First-principles data

ZnPb2S3 [C2/m] was studied in HSE06, where its avg. NN distance at the Zn site (2 neighbors) equals 2.287 Å.
Within r2SCAN, ZnBa2O2Cl2 [C2/m] is found to have an avg. NN distance at the Zn site (2 neighbors) of 1.777 Å.